{"formula": "ruthenium", "sg": "No. 194", "case": "sulfur on a ruthenium site at a coherent twin boundary (CTB) on (10-12)", "xc": "r2SCAN", "Bader charge of S at the tighter fault-plane site [e]": -0.60, "S nearest-neighbor distance, tighter site in the fault plane [Å]": 2.384, "Bader charge on S in the bulk-like region far from the fault [e]": -0.55, "nearest-neighbor distance of S far from the fault [Å]": 2.324, "relaxation volume far from the fault [Å^3]": 1.6}
{"formula": "elementary step CH3CH(CH3)NC* + * → CH3CH(CH2)NC* + H* on Ni(111)", "xc": "RPBE//rev-vdW-DF2", "remark": "not checked against measurements", "energy change of the surface reaction, each species adsorbed on its own [eV]": 0.83}
{"formula": "coherent epitaxial Ti layer on clean c-TaN(100)", "case": "3-monolayer film", "xc": "r²SCAN+rVV10", "remark": "includes a change of the substrate itself; a soft, vacancy-free slab, unlike the real crystal; the slab's layers can slide, which moves energies by 0.2 eV", "Φ [eV]": 3.73, "minimum interatomic distance between the first monolayer and substrate N [Å]": 2.19, "absolute Hirshfeld spin moment per atom of the top layer [Bohr magnetons]": 0.60, "surface-layer d-band centre with respect to the Fermi level [eV]": 1.11}
{"formula": "NiAl(110) surface carrying 1.1 F atoms per nm² on its terrace", "case": "etch step *NiF + *F → NiF2(g) (the Ni is an adatom, and takes F from the terrace), cell area 0.92 nm²", "xc": "rev-vdW-DF2//r²SCAN+rVV10", "remark": "not checked against measurements; the open-shell product is less sure", "reaction energy of the product desorption step [eV]": 3.47, "desorption energy of the gaseous product from its lowest adsorbed form found [eV]": 3.71}
{"formula": "free pair of neutral carbon and niobium atoms", "case": "sign convention: + for a positive Nb end, state: lowest found", "xc": "scalar-relativistic r²SCAN", "permanent dipole moment (PDM) at R = 1.5 Å [D]": 5.40}
{"formula": "gaseous TaMe4⁻", "case": "triplet, anion of: tetramethyltantalum", "xc": "ωB97M-V//ωB97X-D3(BJ)", "remark": "the singlet is spin-contaminated, so the true gap is probably about twice this", "electronic energy of the singlet state with respect to the triplet state [eV]": 0.22}
{"formula": "H⁺ + I + 2e⁻ channel in the electron ionization of gas-phase HI", "xc": "B2GP-PLYP-D3(BJ)//ωB97X-D3(BJ)", "remark": "not checked against measurements", "thermochemical threshold Eth(0 K) [eV]": 16.44}
{"formula": "slab model of the antipolar orthorhombic Pbca HfO2 (100) surface (free-standing, 6 cation layers)", "case": "ε∥ = -3% (biaxial), both faces clean, (hkl) in the 10.0 × 5.2 × 5.0 Å setting", "xc": "one-shot HSE06 on r²SCAN+rVV10 orbitals and geometries", "remark": "not checked against measurements; it may have no barrier to the lower form; only metastable; the k-mesh can miss a band edge", "χ (bulk CBM, two-surface average) [eV]": 2.81}
{"formula": "(100) AgCl", "case": "reaction Ag* + Cl* + CF3COOH(g) → Ag(CF3COO)* + HCl(g) at a top Ag atom (originally bonded to 4 Cl), cell area 1.81 nm²", "xc": "RPBE//r²SCAN+rVV10", "remark": "not checked against measurements; the whole slab distorted, so it may not be the real surface", "ΔE_uptake of the ligand [eV]": 1.12}
{"formula": "the gas-phase dissociative electron attachment e⁻ + Ru(PF3)3 → Ru(PF3)2 + PF3⁻", "xc": "r²SCAN-D4//ωB97X-D3(BJ)", "remark": "not checked against measurements; a ground state's spin is unsure", "thermochemical threshold Eth(0 K) [eV]": 1.98}
{"formula": "wet-etch step in which H2SO4 in water breaks the Ge-O bond of the GeO2 cluster model Ge(OH)3-OGe(OH)3", "case": "1 M pre-complexed etchant, +3 explicit H2O, associative route", "xc": "LC-ωPBE-D3(BJ)/SMD//B3LYP-D4", "remark": "this method missed its lab check; the change with temperature is unreliable", "log10 of the Eyring rate constant per bond (s⁻¹) at 80 °C and 1 M preassociated etchant": 5.1, "log10 of the Eyring rate constant per bond (s⁻¹) at 160 °C and 1 M preassociated etchant": 4.3}
{"formula": "carbon at the (001) twist boundary (Σ5) of fcc rhodium", "case": "interstitial, 2.77 solute atoms/nm²", "xc": "r²SCAN + Landauer transport", "remark": "this method missed its lab check on pure metals' clean boundaries; may not be converged", "segregation-induced change in GB specific resistance [fΩ m²]": 0.057, "ASR (area-specific resistance) [fΩ m²]": 0.455, "mean electron reflectance [%]": 52.0, "Landauer conductance divided by cross-sectional area [×10¹⁵ S/m²]": 1.142}